DFT results

[HSE06] FrK2Ag3Bi2 in R-3m: c44 = 12.78 GPa, Poisson's ratio (Voigt–Reuss–Hill average) = 0.257, longitudinal sound speed in the polycrystalline material = 2.197 km s⁻¹, polycrystalline transverse sound velocity = 1.256 km s⁻¹, Debye characteristic temperature from elastic data = 126.2 K
[r2SCAN] Mg6In2Ga in P-62m: D(E) averaged from about 0.2 eV below to about 0.2 eV above E_F = 0.326 states/eV per atom
[TASK] SrInClBr2(010) slab in P2_1/m, 11.8 Å slab: electron affinity χ = 1.0 eV
[PBEsol] Ti2IrPdCu2Al2 in P-4m2, Au substituting for Pd, 1 in 4: substitution energy E_sub = 0.5 eV
[MS0] MgSi2O5(001) slab in Cmcm, 9.6 Å slab: ionisation energy = 7.5 eV
[r2SCAN] TiMnCu4Ga2 in P4/mmm, Ag substituting for Ti, 1 in 4: D(E) averaged from about 0.4 eV below to about 0.4 eV above E_F = 0.360 states/eV per atom, electron spin polarization in an energy window around E_F = -0.83 %, total spin magnetic moment of the cell = 16.53 Bohr magnetons, largest single-site spin moment (m_max) = 3.967 Bohr magnetons
[BEEF-vdW] La2Au3Zn6 in P31m, neutral Au vacancy defect (Vac(Au)), calculated in a cell of 33 atoms: D(E) averaged from about 0.4 eV below to about 0.4 eV above E_F = 0.609 states/eV per atom
[WC] Rh2Pt(0001) slab in P-3m1, 19.9 Å slab (remark: doubtful: it includes the strain energy of another functional's geometry): surface energy = 2.6 J m-2
[r2SCAN+rVV10] wolframite-type NiMoO4 in P2/c, Ni-site Ga (Ga(Ni)), sublattice concentration 1/4 (remark: not the ground state): substitution energy E_sub = -1.3 eV
[optB88-vdW] MgYRh(10-10) slab in P-62m, 18.8 Å slab: D(E) averaged from about 0.2 eV below to about 0.2 eV above E_F = 0.515 states/eV per atom
[optPBE-vdW] CdI2-type SiS2 in P-3m1, Si-site Fe (Fe(Si)), sublattice concentration 1/9 (remark: doubtful): calculated maximum bandgap in the neighbourhood of the Fermi energy = 0.704 eV
[vdW-DF] Fe4CoPtNi2 in Pmm2, Fe-site Cu (Cu(Fe)) (next to 4 Co, 4 Fe, 2 Ni and 2 Pt), sublattice concentration 1/16 (remark: doubtful: the cells may differ in a second way, such as a distortion that only some of them made, so their differences needn't come from the stated change): D(E) averaged from about 0.4 eV below to about 0.4 eV above E_F = 0.860 states/eV per atom, electron spin polarization in an energy window around E_F = -56.98 %
[LAK] TiRu6Al5 in I4/mmm, neutral Al on the Ru site (Al(Ru)) (next to 6 Al and 2 Ti), vs. pure elements, 24 atoms/cell (remark: doubtful: it includes the strain energy of another functional's geometry): E_form = 0.0 eV
[r2SCAN+D3(BJ)] InAlSb2(010) slab in Cm, 5.6 Å slab (remark: doubtful: it includes the strain energy of another functional's geometry): surface energy = 0.4 J m-2
[evGW0@r2SCAN] baddeleyite-type TiO2 in P21/c, Pd substituting for Ti, 1 in 8: calculated maximum bandgap in the neighbourhood of the Fermi energy = 3.028 eV, calculated energy gap between occupied and unoccupied states = 3.028 eV; vs experimental value: undoped TiO2 (anatase, I41/amd): band gap = 3.2 eV (bulk value)
[PBEsol] W2Co3Ni3(10-10) slab in R32, 9.7 Å slab: workfunction = 4.8 eV